DFT results

Crystal	Case	Theory	Remark	Activation barrier [eV]	Reaction energy (to the adsorbed products) [eV]	Reaction energy (to the separated products) [eV]	Desorption energy of the gaseous product [eV]
amorphous SiO2 with 4.1 OH/nm²	reaction C2H6ClOSi* + H* → C2H7ClOSi at a full inhibitor layer of dichlorodimethylsilane (bound by SiMe2Cl2 + H* → SiC2H6Cl* + HCl; 2.8 per nm²), lateral cell area: 1.45 nm²	ωB97M-V//r2SCAN+rVV10	r2SCAN+rVV10 missed its lab check on layers' densities and losses; one patch of a glass that a learned potential made; the slab has a lower form	1.95	1.83	2.55	0.72